{"formula": "BeF₃In(010) surface", "sg": "Pbcm", "xc": "r²SCAN+rVV10", "specific surface energy [J/m^2]": 0.23}
{"formula": "B2 TiZn(211) surface", "xc": "r²SCAN+rVV10", "specific surface energy [J/m^2]": 2.37}